Calculated properties

- otherwise clean (10-10)-oriented GaN surface, reaction GaCl2* → GaCl* + Cl* (decomposition of an adsorbed fragment; the group's Cl moves to a surface N atom that is two bonds from its site, and its Ga atom bonds to a surface Ga atom that is three or more bonds from its site) at two bonded surface atoms (Ga-H and N-GaCl2), surface cell area 1.32 nm²: rev-vdW-DF2//r2SCAN+rVV10 (remark: not checked against measurements; the surface rearranged as it relaxed) reaction energy ΔE 2.12 eV, reaction energy for forming the product at the most favorable site found -0.24 eV
- reaction CH3C(CH2)CH2* → tmm* + H* on Hf/N-terminated HfN(100), tmm: trimethylenemethane: optB88-vdW//rev-vdW-DF2 (remark: the same calculation in rev-vdW-DF2 missed its lab check) activation barrier relative to the adsorbed reactant 1.27 eV
- ceria (CeO2) (Fm-3m), interstitial P: r²SCAN (remark: this charge state isn't settled) Bader charge of the P atom in charge state +5 3.87 e, Bader charge of the P atom in charge state +1 1.60 e, Bader charge of the P atom in charge state -1 0.82 e
- gaseous CoF, name: cobalt monofluoride: G0W0@ωB97X-D3(BJ)//ωB97X-D3(BJ) (remark: not checked against measurements; a ground state's spin is unsure; spin-contaminated) E_B of occupied level 1 (numbered from the HOMO, degenerate levels grouped) 8.0 eV, E_B of occupied level 2 (numbered from the HOMO, degenerate levels grouped) 9.6 eV, E_B of occupied level 3 (numbered from the HOMO, degenerate levels grouped) 10.5 eV, E_B of occupied level 4 (numbered from the HOMO, degenerate levels grouped) 11.1 eV, E_B of occupied level 5 (numbered from the HOMO, degenerate levels grouped) 11.9 eV, E_B of occupied level 6 (numbered from the HOMO, degenerate levels grouped) 12.8 eV
- Si(100)-(2×1), with one H on each dimer atom, band of the skeletal bend at C bonded to two C and O (mixed with the rock of CH3 bonded to C; the 3rd highest in wavenumber of 4 such; 2 modes per cell) at the reacting site after the step Si-H* + Ir(acac)3 → Si-Ir(acac)2* + Hacac, 1.2 nm² cell: r2SCAN+rVV10 (remark: the product may have lower forms) intensity-weighted mean harmonic frequency 553 cm^-1, ω_harm (D in place of H) 492 cm^-1
- β-Si3N4(0001) slab terminated by 6.0 NH2 and 6.0 NH per square nanometer of surface, Cl atom (in a molecule with no bond to the surface; bonded to Cl) of intact adsorbed Cl2, surface coverage 0.67 nm⁻²: PBEsol ΔSCF on r2SCAN+rVV10 geometries (remark: not checked against measurements; less sure, as electrons probably drifted into a level that the hole pulls down; a charge-transfer final state, so the main line may lie higher) Cl 2p3/2 binding energy shift relative to Cl bonded to Cl in gas-phase Cl2 -5.58 eV
- adsorbate-free Ru(0001), band of the antisymmetric W-F stretch of F bonded to Ru and W (the higher in wavenumber of 2 such; one mode per cell) at the reacting site before the step WF5* → WF4* + F* (earlier: WF6 dissociates at its bond to F), 1.0 nm² supercell: r2SCAN+rVV10 average length of the bonds undergoing the stretching vibration 1.983 Å, axial component of the bond's Cartesian interatomic force constant 11.6 eV/Å²
- gas-phase DI process e⁻ + Cr(C2H4)(CO)5 → 2e⁻ + Cr(CO)5⁺ + C2H4: r2SCAN-D4//ωB97X-D3(BJ) (remark: not checked against measurements; the double hybrid and the other functionals disagree; a ground state's spin is unsure) thermochemical onset at 0 K 9.61 eV